With MS2, we obtain for InScN2 (R3m) an average volume per atom of 15.1 Å^3/atom.